Computed values

With r2SCAN, we obtain for Mn5B6 (Cmmm) an elongation of the equilibrium crystal habit of 1.02, an equilibrium crystal shape (ECS) flatness of 1.013, an average surface energy γ_avg of the Wulff particle of 2.35 J/m² and a nanoparticle formation energy (size 5 nm) of -0.255 eV atom⁻¹.
Calculations on H in an interstitial position in LiO₄PRb₂ (Cmc2₁) with derived from HSE06, and from the study of a defect (r2SCAN, against HSE06's band edges) yield a formation energy of H⁺ with the Fermi level at the H donor level of 2.88 eV.
Calculations on F₆Hg₃O₂V (R3̄m) with HSE06 yield a calculated E_gap of 2.5 eV.
Calculations on Ga₂SiTe (P4̄m2) with r2SCAN yield a density ρ of 4.76 g/cm3, an energy relative to the most stable decomposition products of 37 meV/atom and a cohesive energy per atom of 3.34 eV atom⁻¹.
With r2SCAN+U, we obtain for Na₃MnO₄ (sodium manganese oxide) (Pmn2₁) a K_0 of 51 GPa.
With r2SCAN, we obtain for SrPd5Sn3 (Pnma) a formation energy from the elements of -0.6 eV atom⁻¹.
Calculations on the (331) face of LiPt₂ intermetallic (Fd3̄m) with r2SCAN yield a WF of 4.5 eV.
Calculations on Nd₂Mo₃O₁₂ (neodymium molybdenum oxide) (C2/c) with r2SCAN yield a shear modulus μ of 33 GPa and a modulus of elasticity of 84 GPa.
With r2SCAN, we obtain for Sc₃ZnN (scandium zinc nitride) (Pm3̄m) a shear modulus μ of 92 GPa and a modulus of elasticity of 217 GPa.
With r2SCAN, we obtain for pyrochlore O₇Ti₂Tm₂ (remark: 4f moments left out) a total magnetic moment per atom of 0.0 μ_B/atom.
Calculations on WAl31 (Pm-3m) with r2SCAN yield a total magnetic moment per atom of 0.0 μ_B/atom.
With r2SCAN, we obtain for Na₂Mg₅InSn₂ intermetallic (I4/mmm) a total magnetic moment per atom of 0.0 μ_B/atom.